Calculated properties

## SiC adsorbed on Ni-terminated δ-Ni2Si(100) (axes b < a < c)
rev-vdW-DF2 results
remark: the surface itself rearranges
d(C_ads–Ni_surf), shortest: 1.86 Å
d(C_ads–Si_surf), shortest: 2.07 Å
d(Si_ads–Ni_surf), shortest: 2.40 Å
nearest-neighbor distance from adsorbate Si to surface Si: 2.49 Å
C–Si bond distance in the adsorbate: 1.93 Å

## rutile-type TiO₂ with 2 substitutional Al on the Ti sublattice and 1 vacancy on the O sublattice per 8-formula-unit cell, lowest arrangement found, (110) film at -1% biaxial strain, space group Cm, the ideal rutile cell's axes a ≤ b, single domain at 0 K and fixed strain
DFT-PBEsol results
remark: the same calculation in r2SCAN+rVV10 missed its lab check; the cell is polar, so this may be a frozen ferroelectric's response; undoped rutile TiO2 comes out much too soft
mean static relative permittivity: 33.6
static dielectric constant ε_s normal to the film plane: 25.7
total (electronic + ionic) dielectric constant along a: 24.9
static dielectric constant along b: 24.9
static k value in the c direction: 51.0

## clean α-Al₂O₃(0001), surface Al atom (bonded to 3 O, and to N of the adsorbate; 0.5 Å above the adsorbate-free surface's top heavy atom) beside the adsorbed product of the step SiMe3(NMe2) → SiMe3* + NMe2*, coverage 0.73 per nm²
PBEsol ΔSCF on r²SCAN+rVV10 geometries results
remark: its lab check passed, but had no case like this; its calibration, in a metal, may not carry over; the product may have lower forms
aluminum 2p3/2 ionisation energy referred to the adsorbate-free surface's vacuum level after calibration against a single measured line: 77.05 eV

## amorphous indium gallium zinc oxide (In:Ga:Zn = 5:1:3 in atomic ratio) with interstitial hydrogen, mean over sites
DFT-r2SCAN results
remark: a learned potential made the glass; not checked against measurements; the RPA puts such levels lower in energy; some of its traps are shallow in r2SCAN, and may ionise in a larger cell
(+/-) charge transition level below the CBM: -1.09 eV
(+1/-1) charge transition level below the conduction band minimum, after any downhill hop in each charge state: -1.13 eV